Calculated properties

- NiIrMn₆ in #123: MACE-MPA-0 (machine-learned potential) G_VRH 110.6 GPa, VRH Young's modulus 256.9 GPa, C11 224.3 GPa, C12 71.36 GPa, C13 86.32 GPa, C33 201.7 GPa